| Compound | Space group | System | Functional | Remark | γ_surf [J m⁻²] |
|---|---|---|---|---|---|
| (11-20)-oriented InGa₂P₂Sb surface | P3m1 | slab thickness = 8.1 Å | GGA-PBEsol | - | 0.41 |
| (10-10)-oriented 1T-rhodium ditelluride surface | P-3m1 | slab thickness = 10.2 Å | GGA-PBEsol | - | 0.82 |
| (11-20)-oriented FePtNi surface | P3m1 | slab thickness = 4.0 Å | GGA-PBE | - | 1.97 |
| (101)-oriented SrNi₂Ge₂ surface | I4/mmm | slab thickness = 11.5 Å | r2SCAN+rVV10 | doubtful: it includes the strain energy of another functional's geometry | 1.30 |
| cotunnite (PbCl2) | Pnma | (100) surface, 11.3 Å film | optB86b-vdW | doubtful: it includes the strain energy of another functional's geometry | 0.58 |
| (001)-oriented MgHf₂O₅ surface | Cmcm | slab thickness = 5.2 Å | r²SCAN | - | 1.99 |
| (11-20)-oriented Zn₃GeO₄ surface | R3m | slab thickness = 6.8 Å | GGA-PBE | - | 0.45 |
| BaSi | Cmcm | (100) surface, 4.9 Å film | PET-OMat-S (machine-learned potential) | - | 0.49 |
| (11-20)-oriented CaTiO₂Te surface | P3m1 | slab thickness = 3.7 Å | MACE-MPA-0 (machine-learned potential) | - | 0.24 |
| (11-20)-oriented TiTaCAl surface | R3m | slab thickness = 9.2 Å | PET-MAD-S 1.6 (machine-learned potential) | - | 2.81 |
| SnP₃ (tin triphosphide) | R-3m | (10-11) slab, slab thickness = 10.9 Å | PET-OMat-S (machine-learned potential) | - | 0.27 |
| TaMoN2 | P3m1 | (11-20) surface, 6.1 Å film | GGA-PBEsol | - | 1.40 |